Simulation summary

* trimethylsilylated α-cristobalite SiO2(101) (2.4 OSiMe3/nm², 2.4 OH/nm²), band of the Si-C stretch of CH3 bonded to Si (one mode per cell) at the reacting site after the step O-H* + HfCl4 → O-HfCl3* + HCl, A_cell = 1.6 nm²: r2SCAN+rVV10 (remark: not checked against measurements; one of several forms of this termination; the product may have lower forms; less sure, as it couples to atoms that were held) infrared band strength per cell for out-of-plane polarisation 0.1 km/mol
* Si(001)-(2×1) surface terminated with hydrogen except at the reaction site, band of the wag of NH2 bonded to Ge (mixed with the Ge-N stretch of NH2 bonded to Ge; one mode per cell) at the reacting site after the step NH3(g) → NH2* + H* (at the two atoms of one dimer (bare Ge and bare Ge)), A_cell = 2.4 nm²: DFT (PBEsol) (remark: not checked against measurements; the product may have lower forms; rough, from few k-points) in-plane IR intensity per cell (x + y) 54 km/mol
* β-Si3N4(0001) functionalized with NH2 at 6.0/nm² and NH at 6.0/nm², band of the twist of NH2 bonded to Hf and Si (mixed with the rock of NH2 bonded to Hf and Si; one mode per cell) at the reacting site before the step N-Hf(NH2)(NEtMe)2* + NH3 → N-Hf(NH2)2(NEtMe)* + HNEtMe (earlier: Hf(NEtMe)4 binds at N-H and loses NEtMe as HNEtMe, then NH3 replaces the grafted group's NEtMe with NH2, releasing HNEtMe), A_cell = 1.5 nm²: rev-vdW-DF2 (remark: not checked against measurements) infrared band strength per cell for out-of-plane polarisation 0.0 km/mol
* amorphous InGaZnO4 slab bearing 6.9 OH per square nanometer of surface, band of the Si-H stretch of SiH2 bonded to N and O (the lower in wavenumber of 2 such; one mode per cell) at the reacting site before the step O-SiH2(NHtBu)* + H2O → O-SiH2(OH)* + tBuNH2 (earlier: SiH2(NHtBu)2 binds at O-H and loses NHtBu as tBuNH2), A_cell = 1.2 nm²: DFT (PBEsol) (remark: not checked against measurements; one small patch, and a learned potential made the glass) infrared band strength per cell for out-of-plane polarisation 23 km/mol